Calculated properties

| compound | space group | case | functional | remark | result |
|---|---|---|---|---|---|
| Al3Hf | #139 | isolated 1.88 nm thick (112) slab, D022 structure, 8 atomic layers, 300 K, current along [1-10] | DFT (r2SCAN) | not checked against measurements | ballistic conductance per width G/W at -0.2 eV relative to the Fermi level 7.68 G₀/nm; ballistic conductance per width G/W at -0.1 eV relative to the Fermi level 7.28 G₀/nm; ballistic conductance per width G/W at +0.1 eV relative to the Fermi level 7.25 G₀/nm; ballistic conductance per width G/W at +0.2 eV relative to the Fermi level 6.72 G₀/nm |
| surface reaction SiH3Cl(ads) → SiH3(ads) + Cl(ads) on Ni/Si-terminated NiSi(111) initially covered with PF3 at 2.6 per nm² | - | 1.16 nm² cell | r2SCAN+rVV10//rev-vdW-DF2 | the same calculation in rev-vdW-DF2 missed its lab check on clean surfaces' barriers; the clean surface was searched harder than the layer | change in transition-state energy from the clean surface, with both energies relative to the gas 0.11 eV |
| atomic H adsorbed on Si-terminated NbSi2(10-12) precovered with 16.9 Nb per nm² | - | 1.53 nm² cell | rev-vdW-DF2 | this method missed its lab check on clean surfaces; the surface itself rearranges; the layer rearranges into a lower form than its reference; an adsorbed state may be short-lived; the layer is metastable | formation energy referenced to gas-phase H2 -0.92 eV; change in adsorption energy relative to the clean surface (positive = weaker binding) -0.47 eV |
| InP | #216 | ordered Y-for-In substitution (1 per 8 In sites), neutral In7YP8 cell of symmetry F-43m, in tension along [111], other stresses relaxed | DFT (r2SCAN) | - | true tensile stress at 15% strain 10.7 GPa; true tensile stress at 15.8% strain 10.7 GPa; true tensile stress at 16.2% strain 10.7 GPa; true tensile stress at 16.9% strain 10.5 GPa; true tensile stress at 17.5% strain 10.2 GPa |
| gas-phase protolysis Pt(MeCp)(CH3)(NH2)2 + NH3 → Pt(MeCp)(NH2)3 + CH4 | - | - | ωB97M-V//ωB97X-D3(BJ) | this method missed its lab check on transition metals' reaction enthalpies; a ground state's spin is unsure | enthalpy change of the reaction at 298 K 31.9 kJ/mol; reaction free energy ΔG at 100 °C and 1 bar 37.4 kJ/mol; reaction free energy ΔG at 200 °C and 1 bar 38.9 kJ/mol; reaction free energy ΔG at 300 °C and 1 bar 40.4 kJ/mol; reaction free energy ΔG at 400 °C and 1 bar 42.0 kJ/mol |
| 2H-WSe2 | P63/mmc | Cl on Se's site next to a vacancy of Se, 2H polytype, at the measured lattice, charge 0, C1 symmetry | DFT (r2SCAN) | - | average distance between the defect Cl atom and 3 neighboring W atoms 2.430 Å; total spin magnetic moment 1 μ_B |
| amorphous In-Ga-Zn-O (In:Ga:Zn = 10:1:1) | - | O atom (bonded to 2 In and 1 Ga; 3.47 Å from the defect) at interstitial H (charge -1; as H on metal; nearest metals In at 1.8 Å, Zn at 2.7 Å, In at 2.9 Å, In at 3.3 Å and Ga at 3.3 Å) | DFT (r2SCAN) | such values missed their lab check; a learned potential made the glass; the structure isn't a minimum in HSE06; usually not the lowest form at this charge | electric quadrupole coupling constant C_Q of the O-17 nucleus -4.94 MHz; EFG tensor asymmetry 0.69 |
| clean (10-10) surface of wurtzite ZnO | - | Cl atom (bonded to 2 Zn of the surface) of the adsorbed product of the step SiCl3* → SiCl2* + Cl* (earlier: Si2Cl6 dissociates at its bond to SiCl3; SiCl3 = trichlorosilyl), coverage 0.75 per nm² | PBEsol ΔSCF on r2SCAN+rVV10 geometries | its lab check passed, but had no case like this; the product may have lower forms | Cl 2p3/2 core-level binding energy (CLBE, from the surface's pre-adsorption vacuum level, aligned to one measured peak) 203.47 eV |